Simulation summary

## reaction MoCp(CO)2(NO)* → Mo(CO)2(NO)* + (Cp)* on Mo(110) precovered with 6.8 O per nm², 1.75 nm² surface supercell
rev-vdW-DF2 results
remark: this method missed its lab check on clean surfaces' barriers; DFT didn't follow the whole path; the saddle is mainly another motion than the bond's breaking
transition-state energy referenced to the vapour-phase reactant: -1.96 eV

## the reaction (CH3)3CNH2* → CH3C(CH2)(CH3)NH2* + H* on Rh(111) precovered with 9.9 F per nm², 1.01 nm² cell
r2SCAN+rVV10//rev-vdW-DF2 results
remark: the same calculation in rev-vdW-DF2 missed its lab check on clean surfaces' barriers; any barrier to entering the layer is left out; the slab's lower magnetic state isn't used
transition-state energy referenced to the vapour-phase reactant: -2.09 eV

## the reaction Ru(acac)2(CO)2* → Ru(acac)(CO)2* + acac* on Ru(0001) precovered with 23.9 B per nm², 1.59 nm² cell, acac: acetylacetonate
RPBE//rev-vdW-DF2 results
remark: the surface itself rearranges; the search may have missed a lower arrangement of the layer; only an estimate, as no saddle converged
transition-state energy referenced to the vapour-phase reactant: 2.53 eV